DFT results

DFT-PBE predicts that antifluorite lithium selenide has an a of 6.010 angstrom, a crystallographic density D_x of 2.841 g/cm3 and a nearest-neighbor distance averaged over all atoms of 2.602 angstrom. Experiment gives Li2Se (Fm-3m) a = 6.017 Å (antifluorite) and a density of 2.91 g/cm³. DFT-PBE predicts that HfSnSi2O8 in I-4m2 has a calculated smallest valence-to-conduction band gap at the same k-point of 2.627 eV.